DFT results

When monoclinic Al3GaN2As2 (Cm) (-1.5% biaxial strain parallel to (010)) is calculated with DFT-r2SCAN, the longest distance from N to its first shell of neighbours is 2.034 Å and the strain normal to the (010) plane is 0.991 %. We ran DFT-r2SCAN on NbVN2 (Pmm2) (+1% uniaxial strain along [010]) and found that its longest distance from N to its first shell of neighbours is 2.184 Å and its mean transverse strain is -0.186 %.